First-principles data

When Pd₅CuIn₄ [P4/mmm] is calculated with PET-OMat-S (machine-learned potential), the cell volume per atom is 17 A^3/atom.
We ran r²SCAN+D3(BJ) on TaW₂S₄Se₂ [P3m1] ((0001) plane strained biaxially by +2.25%) and found that its cell volume per atom is 21 A^3/atom.